Computed values

At the PET-OMAD-S (machine-learned potential) level, YGa3In2N6 in P3m1 shows a lowest zone-centre optic mode frequency (negative when imaginary) of 28.92 1/cm.